Simulation summary

| Formula | Space group | System | Functional | Remark | Result |
|---|---|---|---|---|---|
| gas-phase formation of Sn(C2H5)Cl3 and Al(C2H5)2Cl from SnCl4 and Al(C2H5)3 via ligand exchange | - | - | r²SCAN-D4//ωB97X-D3(BJ) | not checked against measurements | activation enthalpy at 298 K (from separated reactants, singlet path) -14.4 kJ/mol |
| SiMeCl3 adsorbed on amorphous SiO2 with 4.1 OH per nm² | - | coverage 0.69 per nm², intact | r²SCAN+rVV10 | one small patch, and a learned potential made the glass; the surface is metastable, as it has a lower form | deformation energy of the surface 0.02 eV; deformation energy of the adsorbate 0.01 eV; interaction energy of the deformed adsorbate and surface -0.73 eV; nonlocal dispersion term of the adsorption energy -0.40 eV |
| slab model of the orthorhombic Pca21 HfO2 (011) surface (free-standing, 8 cation layers) | - | polar axis c, in-plane lattice relaxed, with areas as cut, with 1 × (OH⁻ added on the positive face and H⁺ added on the negative face) per 37 Å² cell | r²SCAN+rVV10 | not checked against measurements | effective coordination number in cation layer 7 (counted from the polarization's positive face) 6.8; effective coordination number in cation layer 8 (counted from the polarization's positive face) 5.3 |
| bare Si(100), with buckled dimers (p(2×2)) versus amorphous SiO2 with 4.1 OH per nm² | - | initial uptake of SnCl4 with no inhibitor, precursor at 10 Pa | transition-state theory on optB88-vdW//r²SCAN+rVV10 (no better than guessing on published processes) | r2SCAN+rVV10 missed its lab check on sticking probabilities; first steps on ideal surfaces, not a film's selectivity; one patch of a glass that a learned potential made; the slab has a lower form; this approach missed its lab check on selectivity; uptake on SiO2 may be too low; uptake on bare Si may be too high | log10 of the uptake rate on bare Si over that on SiO2 (250 °C) 4.2; log10 of the uptake rate on bare Si over that on SiO2 (400 °C) 4.3; log10 of the uptake rate on bare Si over that on SiO2 (550 °C) 4.2 |
| fragmentation pathway [V(O)H]⁺ → VO + [H]⁺ (gas phase) | - | - | ωB97M-V//ωB97X-D3(BJ) | not checked against measurements | dissociation energy at 0 K 7.82 eV |
| gas-phase dissociative electron attachment e⁻ + RuCpCl → RuCp + Cl⁻ | - | - | B2GP-PLYP-D3(BJ)//ωB97X-D3(BJ) | not checked against measurements | thermochemical threshold energy at 0 K 1.50 eV |
| In1 N1 | P63mc | slip on (10-10) with slip vector [0001], between atomic planes 2.05 Å apart | HSE06 on r²SCAN geometries | not checked against measurements; a relaxation didn't converge; the cell has little or no gap; the crystal came apart on this path, so it's no barrier to slip | unstable stacking fault energy (relaxed only along the normal) 3260 mJ/m² |
| 2H-WS2 | P63/mmc | Rh_W defect | r²SCAN+rVV10 | - | distance from the Rh atom to its nearest neighbour, S (charge -1) 2.29 Å; displacement of the Rh atom from the lattice site (charge -1) 0.54 Å; distance from the Rh atom to its nearest neighbour, S (charge -2) 2.29 Å; displacement of the Rh atom from the lattice site (charge -2) 0.61 Å |
| famatinite Cu3SbS4 | I-42m | r2SCAN structure | PBEsol + Boltzmann transport with a constant mean free path | not checked against measurements; it has a gap, or nearly one, in some functional, so may be no metal | transverse orbital magnetoresistance Δρ/ρ (averaged over three axes, with field times mean free path at 100 T nm) 2.5 %; transverse orbital magnetoresistance Δρ/ρ (averaged over three axes, with field times mean free path at 1000 T nm) 88 %; longitudinal orbital magnetoresistance Δρ/ρ (averaged over three axes, with field times mean free path at 100 T nm) 2.0 %; longitudinal orbital magnetoresistance Δρ/ρ (averaged over three axes, with field times mean free path at 1000 T nm) 27 % |
| gaseous RhFCl2 | - | name: dichlorofluororhodium | PBE0-D3(BJ)//ωB97X-D3(BJ) | not checked against measurements; a ground state's spin is unsure | adiabatic ionization energy 10.37 eV; adiabatic electron affinity 3.72 eV; anion vertical detachment energy 4.54 eV |
| amorphous TiO2 with 4.1 OH per 100 Å² of surface | - | reaction O-H* + Ru(EtCp)(NC4H4) → O-Ru(NC4H4)* + EtCpH (Ru(EtCp)(NC4H4) = (ethylcyclopentadienyl)(pyrrolyl)ruthenium), 1.46 nm² cell | r²SCAN+rVV10 | this method missed its lab check on barriers; one patch of a glass that a learned potential made; the saddle may be that of another motion | activation barrier (from the adsorbed state) 1.93 eV; transition-state energy (relative to the separated reactants) 0.17 eV |
| amorphous In-Ga mixed oxide with a molar In-to-Ga ratio of 1:1 | - | In atom (neighbours O at 2.06, 2.07, 2.12, 2.14 and 2.34 Å; nearest metal Ga at 3.19 Å; 2.56 Å from the defect) at interstitial H (charge +1; as a hydroxyl; nearest metals Ga at 2.4 Å, In at 2.6 Å, In at 2.6 Å, In at 2.9 Å and In at 3.2 Å) | LAK ΔSCF on r²SCAN geometries | not checked against measurements; a learned potential made the glass; without the cell's charged background, about 0.2 eV higher per unit of positive charge | core-level In 3d binding-energy shift (relative to its element's mean in the defect-free film) 0.77 eV |